Computed values

model 2 of the a-SiO2/a-InGaZnO4 interface with a nearby O vacancy and added N, distance from interface 1 into the amorphous InGaZnO4: 1.2 Å / r²SCAN (remark: one site in one model; the glass itself may hold the carrier; the same calculation in HSE06 missed its lab check) / transition level above valence band of amorphous InGaZnO4 (+1/0) 0.96 eV
O vacancy with extra SH, near the a-Al2O3/a-InGaZnO4 interface, distance from interface 1 into the amorphous Al2O3: 0.6 Å / TASK (remark: one site in one model; one charge is only metastable; the glass itself may hold the carrier; the passivant doesn't stay bonded at the defect; includes a wider rearrangement of the stack; an unsure charge correction; the same calculation in HSE06 missed its lab check) / transition level above valence band of amorphous InGaZnO4 (+4/+3) 0.07 eV